DFT results

At the r2SCAN+rVV10 level, the Ba3Zn2As4 (010) surface (#12) (Ba3Zn2As4 termination above Ba3Zn2As4) shows a tensile surface stress averaged over directions of 0.4 N/m. According to r2SCAN+rVV10, the (110) surface of Mg2TeSe (I-42d) (ending in Mg over TeSe) has a tensile surface stress averaged over directions of 0.2 N/m. At the DFT (r2SCAN) level, the (001) surface of K2CuF4 (Cmce) (ending in F over K2CuF2) shows a tensile surface stress averaged over directions of 0.2 N/m. At the DFT (r2SCAN) level, the BaTi6O13 (111) surface (#2) (O termination above 2 O and Ti) shows a tensile surface stress averaged over directions of -0.3 N/m. According to DFT (r2SCAN), the (111) surface of NiIr (C2/m) (ending in NiIr over NiIr) has a tensile surface stress averaged over directions of 3.8 N/m. At the DFT (r2SCAN) level, the CsCl-type ScMg (111) surface (half a plane of Mg termination above Sc) shows a tensile surface stress averaged over directions of 0.6 N/m. At the DFT (r2SCAN) level, the La2Ni2Al (110) surface (#15) (half a plane of La termination above Ni) shows a tensile surface stress averaged over directions of 1.5 N/m. At the r2SCAN+rVV10 level, the (100) surface of Ag2GeTe2Se (Cmc21) (ending in Te over Ag) shows a tensile surface stress averaged over directions of 0.0 N/m. According to r2SCAN+rVV10, the K3As (10-10) surface (#194) (half a plane of K termination above K2As) has a tensile surface stress averaged over directions of 0.6 N/m. According to DFT (r2SCAN), the Zr4N5 (101) surface (#12) (Zr termination above Zr and 5 N) has a tensile surface stress averaged over directions of 0.1 N/m. At the r2SCAN+rVV10 level, the Cs4Re6(CN)4S9 (01-1) surface (#2) (N termination above N and Cs) shows a tensile surface stress averaged over directions of 0.1 N/m. According to DFT (r2SCAN), the C15 ThMg2 (100) surface (half a plane of Mg termination above Th) has a tensile surface stress averaged over directions of 0.6 N/m. According to r2SCAN+rVV10, the Tl3PS4 (001) surface (#62) (Tl termination above S, 2 S (out of PS2), P (out of PS2) and 2 Tl) has a tensile surface stress averaged over directions of 0.3 N/m. At the r2SCAN+rVV10 level, the La6SbP2Se3 (11-2) surface (#12) (La6SbP2Se3 termination above La6SbP2Se3) shows a tensile surface stress averaged over directions of 1.0 N/m. According to DFT (r2SCAN), the Sn2IF3 (100) surface (#63) (half a plane of Sn2IF3 termination above Sn2IF3) has a tensile surface stress averaged over directions of 0.2 N/m. At the DFT (r2SCAN) level, the Ca2Ru3O8 (100) surface (#12) (Ca termination above 2 O) shows a tensile surface stress averaged over directions of 0.9 N/m.